Within DFT-r2SCAN, Ti10TaNb (C2/m) is found to have a mean distance from Ta to its 12 nearest neighbours of 2.921 Å and a mean distance from Nb to its 12 nearest neighbours of 2.932 Å.
Within DFT-r2SCAN, Al₆NiTa (C2, no. 5) is found to have a mean distance from Ta to its 12 nearest neighbours of 2.804 Å.